compound; system; method; remark; result
H-covered Si(111); "reaction Si(SiH3)4(g) + H* → Si(SiH3)3* + SiH4(g) (exchange with a surface group; the two bonds swap partners) at a surface Si atom, 1.15 nm² cell"; rev-vdW-DF2//r2SCAN+rVV10; not checked against measurements; "Ea from the adsorbed state 2.58 eV; relative energy of the transition state (zero = separated reactants) 2.21 eV; reverse barrier from the adsorbed products 2.77 eV; overall activation energy, largest rise from any state to a later one, with desorption included 2.58 eV"
LaCl3(10-10) surface; ligand transfer Cl* + Al(CH3)3 → CH3* + AlCl(CH3)2, which hands CH3 to a top La atom (originally bonded to 8 Cl), 1.96 nm² cell; RPBE//r2SCAN+rVV10; "r2SCAN+rVV10 missed its lab check on barriers; a lower path may exist"; "Ea from the adsorbed state 1.38 eV; apparent activation barrier relative to the separated reactants 1.52 eV; reverse barrier from the adsorbed products 0.08 eV; overall energy barrier, desorption included (largest energy rise from any state to any later state) 1.52 eV"
β-Si3N4(0001) with 6.0 NH2 and 6.0 NH per nm²; etch step (*N)2(*NH)SiF + HF(g) + iPrOH(g) → (*N)2SiF2···*NH2 + CH3(CH(CH3)(OH))(g) (HF adding across the Si-N back bond (to *NH), with iPrOH as the proton's relay), 1.50 nm² cell; r2SCAN+rVV10; this method missed its lab check on barriers; "Ea from the adsorbed state 1.30 eV; apparent activation barrier relative to the separated reactants -0.14 eV; reverse barrier from the adsorbed products 0.52 eV; overall energy barrier, desorption included (largest energy rise from any state to any later state) 1.50 eV"
Cl-covered Ge(001)-2×1; "reaction PH3(g) + Cl* → PH2* + HCl(g) (exchange with a surface group; the two bonds swap partners) at a surface Sn atom next to Ge, 2.56 nm² cell"; ωB97M-V//r2SCAN+rVV10 with a CCSD(T) cluster correction; not checked against measurements; "Ea from the adsorbed state 0.82 eV; relative energy of the transition state (zero = separated reactants) 0.61 eV; reverse barrier from the adsorbed products 0.62 eV; overall activation energy, largest rise from any state to a later one, with desorption included 0.82 eV"
α-cristobalite SiO2(101) with 4.9 single silanols per nm²; "reaction Ge-O-H* + SiH(NMe2)3 → Ge-O-SiH(NMe2)2* + HNMe2 (next cycle's ligand exchange; following O-H* + GeCl4 → O-GeCl3* + HCl and then O-GeCl3* + H2O → O-GeCl2(OH)* + HCl and then O-GeCl2(OH)* + H2O → O-GeCl(OH)2* + HCl and then O-GeCl(OH)2* + H2O → O-Ge(OH)3* + HCl; the grafted Ge is bonded to one O of the surface), 1.63 nm² cell"; HSE06-D3(BJ)//r2SCAN+rVV10 with a ωB97M-V cluster correction; "r2SCAN+rVV10 missed its lab check on barriers; a higher saddle may lie on the way; a lower path may exist"; "activation energy Ea measured from the adsorbed state 0.70 eV; transition state energy ETS referenced to the non-interacting reactants -0.51 eV; reverse barrier from the adsorbed products 1.09 eV; overall activation energy (maximum energy increase from any state to any later state, including desorption) 0.70 eV"
hydroxylated α-Al2O3(0001) with 15.3 bridging OH/nm²; "reaction O-H* + (O)2Al(OiPr)* → (O)3Al* + iPrOH (later ligand exchange; following O-H* + AlMe2(OiPr) → O-AlMe(OiPr)* + CH4 and then O-H* + O-AlMe(OiPr)* → (O)2Al(OiPr)* + CH4; the grafted Al is bonded to two O and one OH of the surface), 1.37 nm² cell"; ωB97M-V//r2SCAN+rVV10; r2SCAN+rVV10 missed its lab check on barriers; "activation energy Ea 0.83 eV; reverse barrier from the adsorbed products 0.43 eV; overall activation energy, largest rise from any state to a later one, with desorption included 1.89 eV"
non-crystalline InGaZnO4 bearing 6.9 surface OH groups per nm²; reaction OH* + H2S → SH* + H2O (surface group's replacement), 1.16 nm² cell; HSE06-D3(BJ)//r2SCAN+rVV10; "not checked against measurements; a higher saddle may lie on the way; one patch of a glass that a learned potential made; other bonds change too; the saddle covers only a later part of the step"; "activation energy, taken as the largest minimum-to-saddle rise 0.36 eV; transition state energy ETS referenced to the non-interacting reactants -0.41 eV; overall activation energy (maximum energy increase from any state to any later state, including desorption) 0.94 eV"
hydroxylated (010) surface of β-Ga2O3 with terminal and bridging OH densities of 5.8 and 5.8 nm⁻², respectively; "reaction O-Sn(OMe)3* + H2O → O-Sn(OH)(OMe)2* + MeOH (co-reactant's ligand exchange; following O-H* + Sn(OMe)4 → O-Sn(OMe)3* + MeOH; the grafted Sn is bonded to two O and one OH of the surface), 1.37 nm² cell"; HSE06-D3(BJ)//r2SCAN+rVV10; r2SCAN+rVV10 missed its lab check on barriers; "Ea from the adsorbed state 1.20 eV; relative energy of the transition state (zero = separated reactants) 0.53 eV; reverse barrier from the adsorbed products 0.94 eV"
TiN(111), with a full layer of NH in the places of the next N; reaction N-H* + TiF4 → N-TiF3* + HF (first ligand exchange), 0.93 nm² cell; r2SCAN+rVV10; "this method missed its lab check on barriers; a higher saddle may lie on the way; the saddle covers only a later part of the step"; "Ea (relative to the path's starting point) 0.66 eV; relative energy of the transition state (zero = separated reactants) -0.66 eV; overall activation energy, largest rise from any state to a later one, with desorption included 0.96 eV"
bare Cu(111) surface; "reaction F* + SiF3* → SiF4 (ligand's removal by a reducing agent's fragment; following SiF4 → SiF3* + F*; the grafted Si is bonded to two Cu of the surface), 0.88 nm² cell"; r2SCAN+rVV10; not checked against measurements; "activation energy Ea 0.34 eV; reverse barrier from the adsorbed products 0.17 eV"
otherwise clean InAs(110); reaction H* + H* → H2(g) (recombinative desorption) at two bonded surface atoms (In-H and As-H), 1.57 nm² cell; HSE06-D3(BJ)//r2SCAN+rVV10; r2SCAN+rVV10 missed its lab check on barriers; "activation energy Ea 1.43 eV; reverse barrier from the adsorbed products 1.55 eV"
bare Al(111) surface; "reaction TiCl3* → TiCl2* + Cl* (further dissociation; following TiCl4 → TiCl3* + Cl*; the grafted Ti is bonded to three Al of the surface), 1.10 nm² cell"; r2SCAN+rVV10; "not checked against measurements; a lower path may exist"; "Ea (relative to the path's starting point) 0.52 eV; reverse activation barrier Ea(rev) 0.02 eV"